Simulation summary

BEEF-vdW + harmonic transition-state theory on rescaled rev-vdW-DF2 geometries and vibrations predicts that F in-diffusion at Al/Sc-terminated Al3Sc(111) (1.1 F atoms/nm², from the lowest-energy site within 2.15 Å below the surface to the lowest-energy site at a depth of 2.15–4.3 Å) (remark: not checked against measurements) has a log10 k (k in s⁻¹) at 200 °C of 7.8, a log10 k (k in s⁻¹) at 300 °C of 8.6 and a log10 k (k in s⁻¹) at 400 °C of 9.2.
rev-vdW-DF2 + harmonic transition-state theory gives outward diffusion of H at the Cu(100) surface (1.7 H atoms/nm², from its most stable site up to 2.15 Å deep to that on the surface, no tunneling) a log10 k (k in s⁻¹) at 200 °C of 9.4, a log10 k (k in s⁻¹) at 300 °C of 10.1 and a log10 k (k in s⁻¹) at 400 °C of 10.5.
transition-state theory on ωB97M(2)//PBE0-D3(BJ) with Lindemann falloff predicts that the gas-phase reaction CH3CHCCCH2 → CH3CCCCH + H2 (remark: the same calculation in ωB97M-V missed its lab check on main-group rates) has a log10 k (s⁻¹) at 300 °C in 100 Pa N2 of -17.8.
BEEF-vdW + harmonic transition-state theory on rescaled rev-vdW-DF2 geometries and vibrations predicts that O diffusion into the Ta(110) surface (1.6 O atoms/nm², from the lowest-energy site within 2.15 Å below the surface to the lowest-energy site at a depth of 2.15–4.3 Å) has a log10 k (k in s⁻¹) at 200 °C of 4.3, a log10 k (k in s⁻¹) at 300 °C of 5.8 and a log10 k (k in s⁻¹) at 400 °C of 6.8.
rev-vdW-DF2 + harmonic transition-state theory predicts that O diffusion into the Nb(110) surface (1.6 O atoms/nm², from the lowest-energy site within 2.15 Å below the surface to the lowest-energy site at a depth of 2.15–4.3 Å) has a log10 k (k in s⁻¹) at 200 °C of 3.2, a log10 k (k in s⁻¹) at 300 °C of 4.9 and a log10 k (k in s⁻¹) at 400 °C of 6.1.
BEEF-vdW + harmonic transition-state theory on rescaled rev-vdW-DF2 geometries and vibrations gives F diffusion into the Si-terminated Mo3Si(110) surface (1.5 F atoms/nm², from the lowest-energy site within 2.15 Å below the surface to the lowest-energy site at a depth of 2.15–4.3 Å) (remark: not checked against measurements) a log10 k (k in s⁻¹) at 200 °C of 6.5, a log10 k (k in s⁻¹) at 300 °C of 7.6 and a log10 k (k in s⁻¹) at 400 °C of 8.3.
transition-state theory on r2SCAN+rVV10 predicts that the reaction Ti-O + NH3 → Ti-NH2 + H-O of one molecule with one Ti-O bond in amorphous TiO2 (at one 1.79 Å bond picked for a low product, with the attacked Ti bonded to 5 O, and the leaving O to 2 Ti at an angle of 138° to the bond) (remark: not checked against measurements; a learned potential made the glass; other bonds change too; the search is unsure in glasses with a metal; the attacked bond doesn't fully break; no tunnelling or back reaction) has a common logarithm of the rate constant in s⁻¹ at T = 400 °C, given a molecule neighboring the bond of 1.5, a common logarithm of the rate per bond in s⁻¹ at sorption equilibrium with 1 bar of gas at 400 °C of -1.8, a common logarithm of the rate constant in s⁻¹ at T = 900 °C, given a molecule neighboring the bond of 6.4 and a common logarithm of the rate per bond in s⁻¹ at sorption equilibrium with 1 bar of gas at 900 °C of 1.3.
transition-state theory on r2SCAN+rVV10 predicts that the reaction Si-CH3 + NH3 → Si-NH2 + CH4 of one molecule with one Si-CH3 bond in amorphous organosilicate dielectric (SiCOH) averaging 0.33 methyl groups per silicon atom (simulated as Si30C10O55H30) (single typical site: bond length 1.83 Å, Si under attack with 3 O and 1 C neighbors, departing C with 3 H and 1 Si neighbors and angles to the bond of 109°, 111° and 112°) (remark: not checked against measurements; the glass is a bond-switching model; may be several orders of magnitude too high; no tunnelling or back reaction) has a common logarithm of the rate constant in s⁻¹ at T = 25 °C, given a molecule neighboring the bond of -30.6 and a common logarithm of the rate per bond in s⁻¹ at sorption equilibrium with 1 bar of gas at 25 °C of -30.9.
transition-state theory on r2SCAN+rVV10 gives the reaction Hf-O + H2O → Hf-OH + H-O of one molecule with one Hf-O bond in amorphous HfAl2O5 (at one 2 Å bond picked as typical, with the attacked Hf bonded to 7 O, and the leaving O to 1 Al and 2 Hf at angles of 103° and 121° to the bond) (remark: not checked against measurements; a learned potential made the glass; other bonds change too; may be several orders of magnitude too high; the search is unsure in glasses with a metal; the attacked bond doesn't fully break; no tunnelling or back reaction) a common logarithm of the rate constant in s⁻¹ at T = 25 °C, given a molecule neighboring the bond of -5.4 and a common logarithm of the rate per bond in s⁻¹ at sorption equilibrium with 1 bar of gas at 25 °C of -16.0.
r2SCAN+rVV10 + harmonic transition-state theory on rescaled rev-vdW-DF2 geometries and vibrations predicts that outward diffusion of H at the Pt(111) surface (the most weakly bound atom of an adsorbed layer of 14.8 H atoms/nm² (7 per cell), with the others left on the surface, from its most stable site 2.15 to 4.3 Å deep to that up to 2.15 Å deep, no tunneling) (remark: not checked against measurements) has a log10 k (k in s⁻¹) at 200 °C of 12.2, a log10 k (k in s⁻¹) at 300 °C of 12.4 and a log10 k (k in s⁻¹) at 400 °C of 12.5.
transition-state theory on r2SCAN+rVV10 predicts that the reaction Si-O + NH3 → Si-NH2 + H-O of one molecule with one Si-O bond in non-crystalline SiO2 with 1 mol of OH per 6 mol of Si (simulation cell Si36O75H6) (one scissile bond of 1.64 Å selected for a low-lying transition state, with 4 O around the target Si and 2 Si around the leaving O, whose other bond is at 120° to it) (remark: not checked against measurements; the glass is a bond-switching model; may be several orders of magnitude too high; no tunnelling or back reaction) has a common logarithm of the rate constant in s⁻¹ at T = 25 °C, given a molecule neighboring the bond of -1.1 and a common logarithm of the rate per bond in s⁻¹ at sorption equilibrium with 1 bar of gas at 25 °C of -1.7.
RPBE + harmonic transition-state theory on rescaled rev-vdW-DF2 geometries and vibrations predicts that outward diffusion of F at the Si-terminated TaSi2(10-12) surface (1.0 F atoms/nm², from its most stable site 2.15 to 4.3 Å deep to that up to 2.15 Å deep) (remark: not checked against measurements; a host atom moved far off its site; the saddle leads to a state with a displaced host atom) has a log10 k (k in s⁻¹) at 200 °C of 5.6, a log10 k (k in s⁻¹) at 300 °C of 6.8 and a log10 k (k in s⁻¹) at 400 °C of 7.7.